First-principles data

r2SCAN+D3(BJ) run on AlInB₆N₆P₂ (No. 5) finished: avg. distance from Al to its 5 NNs = 1.986 Å, avg. distance from In to its 5 NNs = 2.947 Å
r2SCAN run on Al₂Ge₂O₇ (No. 15) finished: avg. distance from Al to its 5 NNs = 1.842 Å